Crystal	Symmetry	System	Method	Remark	Result
Ta-doped polar orthorhombic (Pca2_1) HfO2 with Ta on 12.5% of the cation sites and compensating vacancies on 3.12% of the cation sites	-	zero external stress, one Hf27Ta4O64 SQS supercell, one domain, index 1 for the long axis and 3 for the polar axis, pointing along P relative to fluorite	PBEsol	not checked against measurements	second-order elastic constant C44 82 GPa; second-order elastic constant C55 88 GPa; second-order elastic constant C66 126 GPa
O-covered Al(110) at a coverage of 17.8 O atoms/nm², starting from the clean surface	-	removal of one surface atom as AlO(g), simulation cell with a 0.90 nm² cross-section parallel to the surface	RPBE//r2SCAN+rVV10	not checked against measurements; a rebuilt layer, which a real surface needn't reach; an upper bound	lowest removal energy found among the sites, with any ligands supplied by the surface 5.93 eV
gallium(III) nitride (GaN)	-	Al(Ga)–F(N) pair, most stable geometry for each charge state	HSE06	not checked against measurements	lowest eigenvalue of the elastic dipole tensor in charge state +2, with the Fermi level at the VBM (positive for lattice expansion) 3.2 eV; elastic dipole tensor, middle principal component, q = +2, E_F at VBM, positive if the defect expands the lattice 8.6 eV; highest principal component of the elastic dipole tensor, P_max (charge state +2, Fermi level at the valence band maximum, positive for expansion of the host) 9.0 eV
an isolated pair of neutral C and I atoms	-	lowest electronic state found, positive if the I end is positive	scalar-relativistic r2SCAN	-	μ at 1.8 Å separation 2.68 D; μ at 2 Å separation 1.89 D
dinickel germanide (Ni2Ge)	P63/mmc, No. 194	r2SCAN-relaxed structure	r2SCAN	the lattice has imaginary phonons at 295 K in one or more functionals	ballistic conductance per unit area across the (0001) plane 0.776 ×10¹⁵ S/m²; ballistic conductance per unit area across the (10-10) plane 0.963 ×10¹⁵ S/m²; ballistic conductance per unit area across the (11-20) plane 0.946 ×10¹⁵ S/m²; ballistic conductance per unit area across the (10-11) plane 0.899 ×10¹⁵ S/m²
amorphous In2O3	-	O atom (bonded to 4 In; 3.17 Å from the defect) at an O vacancy holding one H (charge +1; as H on metal; the missing O was bonded to 3 In; nearest metals In at 2.0 Å, In at 2.2 Å, In at 2.5 Å, In at 3.2 Å and In at 3.7 Å)	LAK on r2SCAN geometries	such values missed their lab check; a learned potential made the glass	¹⁷O quadrupolar coupling constant C_Q -3.24 MHz
Rh(111) with 1.0 F per nm² on its terrace	-	etch step *RhF2 + *F → RhF3(g) (the Rh is an adatom, and takes F from the terrace), 0.99 nm² cell	r2SCAN+rVV10	not checked against measurements; a higher saddle may lie on the way; r2SCAN+rVV10's magnetism here may be an artefact	activation barrier 0.44 eV; energy barrier of the back reaction from the adsorbed products 0.07 eV
gas-phase dissociative ionization e⁻ + GaCl2(OiPr) → GaCl2 + OiPr⁺ (rearranged) + 2 e⁻	-	-	r2SCAN-D4//ωB97X-D3(BJ)	not checked against measurements	thermodynamic threshold energy at 0 K 9.20 eV
a-SiO2 with a surface OH coverage of 4.1 per nm²	-	RuO4 adsorbed on a full inhibitor layer of methanesulfonic acid (bound by MeSO3H + OH* → CH3SO3* + H2O; 3.4 per nm²), cell footprint 1.45 nm²	HSE06-D3(BJ)//r2SCAN+rVV10	not checked against measurements; one patch of a glass that a learned potential made; the slab has a lower form	molecular adsorption energy (negative if bound) -0.57 eV
aqueous [ScF(OH)(H2O)4]⁺	-	octahedral, singlet	ωB97M-V/SMD//B3LYP-D4 with no outer waters	-	HOMO energy level (E_HOMO) -10.988 eV; ε_LUMO (orbital may be diffuse) 0.411 eV; solvation energy from a continuum solvent model -426.2 kJ/mol; electric dipole moment with respect to the center of mass 16.95 D
ScNiAl2	Cmcm, No. 63	-	LAK	not checked against measurements	ballistic conductance per unit area across the (001) plane 0.351 ×10¹⁵ S/m²; ballistic conductance per unit area across the (100) plane 0.551 ×10¹⁵ S/m²; ballistic conductance per unit area across the (010) plane 0.415 ×10¹⁵ S/m²; ballistic conductance per unit area across the (110) plane 0.558 ×10¹⁵ S/m²; ballistic conductance per unit area across the (101) plane 0.505 ×10¹⁵ S/m²; ballistic conductance per unit area across the (011) plane 0.408 ×10¹⁵ S/m²
freestanding (001)-oriented Hf0.5Zr0.5O2 thin film 6 cation layers thick, cut from the ferroelectric orthorhombic Pca2_1 phase	-	polar axis: c, cation order: alternating Hf/Zr planes, cell: 1×2 (53 Å²), adsorbates per cell: 1 OH⁻ (positive face) and 1 H⁺ (negative face)	r2SCAN+rVV10	the same calculation in HSE06 missed its lab check; sensitive to the arrangement of H; the k-mesh can miss a band edge	ionisation potential from the bulk valence band maximum at the positively polarised face 8.07 eV; bulk-referenced ionization potential of the negatively polarized surface 7.03 eV
SiCl4 adsorbed on bare Ta(110)	-	coverage 0.81 per nm², intact	r2SCAN+rVV10	at best metastable, as a reacted form is lower in r2SCAN+rVV10	distortion energy of the surface on adsorption 0.09 eV; ΔE_def of the adsorbate 0.02 eV; interaction energy (E_int) of the distorted fragments, adsorbate and surface -0.62 eV; non-local van der Waals contribution to the adsorption energy -0.47 eV; ΔZPE of adsorption 0.00 eV; largest harmonic wavenumber of the adsorbed species 607 1/cm
amorphous InGaZnO4	-	O atom (bonded to 1 In and 2 Ga; 3.43 Å from the defect) at an O vacancy (charge 0; the missing O was bonded to 1 In and 2 Zn; nearest metals Zn at 1.9 Å, In at 1.9 Å, Zn at 2.3 Å, Ga at 2.8 Å and Ga at 3.0 Å)	r2SCAN	not checked against measurements; a learned potential made the glass; with the core hole its sign may differ	O 1s binding energy shift without final-state effects, relative to the O average in the defect-free film 0.19 eV; initial-state contribution to the O 1s binding energy shift, referenced to the same atom with no defect present 0.01 eV
gas-phase reaction CoCp(CO)(OH2) → CoCp(CO) + H2O	-	-	PBE0-D3(BJ)	a ground state's spin is unsure	initial-state Co-O bond length for the ligand that is lost 2.246 angstrom; total Wiberg-Mayer bond index to the leaving ligand 0.15; relaxed force constant of the dissociating bond 30 N/m; q_Bader(LG), reactant (LG = leaving group) 0.02 e; vertical electronic dissociation energy (unrelaxed fragments) 35 kJ/mol
amorphous multicomponent oxide with In, Ga and Zn cations in a mole ratio of 1:2:1	-	O atom (neighbours Ga at 1.83 Å (which has 4 O), Ga at 1.86 Å (5 O), In at 2.13 Å (5 O)), quenched sample no. 3, free of defects, convolved with a 1 eV broadening function, energies calibrated on the observed peak of ZnO	LAK with a full core hole on r2SCAN geometries	such values missed their lab check; a learned potential made the glass	oxygen K-edge photoabsorption onset (defined by σ reaching 0.25 Mb) 532.84 eV; intensity-weighted mean energy of the O K-edge absorption (528–548 eV) 538.74 eV; energy of the 1st of 2 peaks in the oxygen K-edge X-ray absorption spectrum 535.3 eV; energy of the 2nd of 2 maxima in the oxygen K-edge X-ray absorption spectrum 538.0 eV
B27-titanium monoboride	-	-	RPBE + Boltzmann transport	the same calculation in r2SCAN missed its lab check	a-axis phonon-limited resistivity at 295 K 25.7 uOhm cm; ρ_b(295 K), phonon-limited 10.3 uOhm cm; ρ_c(295 K), phonon-limited 22.7 uOhm cm; ρ_ph,avg at 295 K (average over directions) 16.6 uOhm cm
gas-phase reaction e + In(OSiH3) → In⁺ + SiH3O + 2e	-	-	CCSD(T)//ωB97X-D3(BJ)	not checked against measurements	thermodynamic threshold energy at 0 K 10.26 eV
Sc/Nb co-substituted ZrO2 (monoclinic, P21/c) with cation fractions of 12.5% and 12.5%, respectively	-	unstressed, disorder represented by a single Zr24Sc4Nb4O64 quasirandom cell	r2SCAN	not checked against measurements	pseudocubic lattice parameter, shortest axis 5.121 angstrom; intermediate pseudocubic lattice constant 5.192 angstrom; largest pseudocubic lattice parameter 5.307 angstrom
pair of scandium atoms replacing gallium at the 180-degree domain wall on (21-30) in wurtzite GaN	-	IDB* inversion domain boundary, kinks every 2½ unit cells, wall step by motion of these kinks, defect charge 0, positions (0.333, 0.667, 0) and (-0.667, -0.333, 0) in units of the nonpolar parent's lattice vectors, 1 defect per 87 Å² of wall	PBEsol on r2SCAN+rVV10 geometries	not checked against measurements	defect binding energy at the domain wall, where positive values favor binding 0.119 eV; absolute energy difference between the two domains 0.000 eV
SiH(NH2)2–NHSiH3 + HF reaction in water (Si–N cleavage, cluster model of H-rich nitride or polysilazane)	-	3 added explicit waters, c(etchant) = 1 mol/L, along the associative path	LC-ωPBE-D3(BJ)/SMD//B3LYP-D4	this method missed its lab check; the change with temperature is unreliable; probably overstates the barrier, as another protonated group would leave first; ωB97M-V's Si-N barriers are far below those from measured etch rates	common logarithm of the transition-state theory (TST) rate per bond per second in 1 molar etchant at 80 °C 3.7
gas-phase reaction e + Ga(NH3) → Ga⁺ + NH3 + 2e	-	-	CCSD(T)//ωB97X-D3(BJ)	not checked against measurements	thermodynamic threshold energy at 0 K 6.29 eV
reaction [Ce(HO2)2(H2O)5]⁺ + HO2⁻ ⇌ [Ce(HO2)3(H2O)3] + 2 H2O in aqueous solution	-	ligand, in any protonation state: peroxide	LC-ωPBE-D3(BJ)/SMD//B3LYP-D4 with no outer waters	the same calculation in ωB97M-V/SMD missed its lab check; the method's mean absolute error on like measurements is 8.8 log units	log10 K_assoc at T = 25 °C 10.0
LaF3(0001)	-	ligand transfer F* + Al(CH3)3 → CH3* + AlF(CH3)2, which hands CH3 to a top La atom (originally bonded to 9 F), 1.33 nm² cell	transition-state theory on r2SCAN+rVV10	this method missed its lab check on barriers; a higher saddle may lie on the way; a lower path may exist; the products lie above the transition state	log10(rate/s⁻¹) per free site, from the gas at 1 Torr and 350 °C -2.1; log10 of the surface reaction rate constant in s⁻¹ at 150 °C, from the adsorbed state -7.2; log10 of the surface reaction rate constant in s⁻¹ at 250 °C, from the adsorbed state -3.5; log10 of the surface reaction rate constant in s⁻¹ at 350 °C, from the adsorbed state -1.0
an O vacancy near the interface of HfO2/SiO2 on Si0.75Ge0.25(001) strained to Si	-	2.2 Å into the amorphous SiO2 from interface 1, the upper (001) face of Si0.75Ge0.25 against SiO2, at a site bonded to 2 Si	HSE06	one site in one model; one charge is only metastable; not converged with the cell's size; this method missed its lab check	energy of the +1/0 transition level relative to the valence-band edge of Si0.75Ge0.25 -1.13 eV; (+1/0) charge transition level below the CBM of Si0.75Ge0.25 2.04 eV; ε(+1/0) − E_VBM, a-SiO2 2.93 eV; conduction band minimum of amorphous SiO2 minus the (+1/0) charge transition level 4.54 eV; ε(+1/0) − E_VBM, a-HfO2 2.33 eV; conduction band minimum of amorphous HfO2 minus the (+1/0) charge transition level 3.23 eV
Ge(100)-(2×1), with one H on each dimer atom	-	band of the skeletal bend at N bonded to two C and Hf (mixed with the skeletal bend at Hf bonded to Ge and three N; the 2nd highest in wavenumber of 3 such; one mode per cell) at the reacting site after the step Ge-H* + Hf(NEtMe)4 → Ge-Hf(NEtMe)3* + HNEtMe, 1.3 nm² cell	r2SCAN+rVV10	the product may have lower forms	harmonic wavenumber 429 1/cm; harmonic frequency ω of the deuterated analog (D for H) 379 1/cm
reaction HBr* → Br* + H* on Si-terminated C54-TiSi2(111) precovered with 8.8 Br per nm²	-	1.36 nm² of surface per periodic cell	harmonic transition-state theory on optB88-vdW//rev-vdW-DF2	the same calculation in rev-vdW-DF2 missed its lab check on clean surfaces' barriers; the layer has a lower arrangement that the search missed; the surface itself rearranges; the layer rearranges into a higher form than its reference, and a lower one may exist; the search may have missed a lower arrangement of the layer; may include a further rebuilding of the surface; the layer is metastable	decadic logarithm of the reactive sticking coefficient at 300 °C in the absence of blocking by the layer -7.4
Sr-substituted polar orthorhombic Hf0.5Zr0.5O2 with Sr on 6.25% of cation sites and 3.12% of the O sites vacant to compensate it	-	(111) film, 0% biaxial strain, one Hf15Zr15Sr2O62 SQS	r2SCAN+rVV10	not checked against measurements	a lattice parameter 5.272 angstrom; lattice parameter b 5.046 angstrom; lattice parameter c 5.113 angstrom
β-silicon nitride	P63/m, No. 176	Au(i), most stable geometry for each charge state	DD-r2SCAN	not checked against measurements	(+1/0) thermodynamic transition level above the valence band edge 3.88 eV; pressure coefficient of the (+1/0) transition level relative to the valence band maximum 4 meV/GPa; pressure dependence of the (+1/0) level depth below E_C, d(E_C − E_T)/dP 10 meV/GPa
clean (110) surface of molybdenum	-	reaction triazole → C2H3N3* (with its ring open; triazole = 1,2,4-triazole), 1.12 nm² supercell, gas pressure 10 Pa	transition-state theory on rev-vdW-DF2//r2SCAN+rVV10	this method missed its lab check on sticking probabilities	Arrhenius activation energy E_a with the adsorbed state as initial state, T = 250 °C 0.23 eV; log k (base 10, k in s⁻¹) for the surface reaction from the adsorbed state at 250 °C 11.0; log10 of the reverse rate constant in s⁻¹ at 250 °C -8.3; log10 of the reactive uptake coefficient at 250 °C 0.0
clean rutile TiO2(110) surface	-	surface Ti atom (bonded to 5 O, and to Cl of the adsorbate; 1.4 Å below the adsorbate-free surface's top heavy atom; one of 2 alike) beside the adsorbed product of the step MoO2Cl2 → MoO2Cl* + Cl*, adsorption density 0.87 nm⁻²	PBEsol ΔSCF on r2SCAN+rVV10 geometries	its lab check passed, but had no case like this; the product may have lower forms; less sure, as electrons probably drifted into a level that the hole pulls down; less sure for a transition metal in a compound	titanium 2p3/2 core-electron binding energy shift (ΔCEBE) from the same level in the substrate 0.07 eV
pristine ruthenium (0001) substrate	-	Si atom (in C3H9Si; bonded to 3 C, and to 3 Ru of the surface) of reacted SiHMe3 (split into C3H9Si (on Ru) and H (on Ru)), adsorption density 0.99 nm⁻²	r2SCAN on r2SCAN+rVV10 geometries	other products may be lower	ground-state q_Bader(Si) 2.13 e; Bader charge of Si with the core hole (hole charge included) 1.15 e; number of electrons gained by the adsorbate on core-hole formation from Bader analysis, which overestimates the charge transfer 1.02